crystal  theory  remark  result
the gas-phase reaction TaCl5(NH2Me) → TaCl5 + MeNH2  CCSD(T)//PBE0-D3(BJ)  not checked against measurements  reaction enthalpy for bond cleavage at 298 K 132.5 kJ/mol
gas-phase reaction SeH(CF3) → SeH + CF3  PBE0-D3(BJ)  -  reaction enthalpy for bond cleavage at 298 K 258.7 kJ/mol; molar reaction entropy Δ_rS_m at 298 K and 1 bar 149 J/(mol K)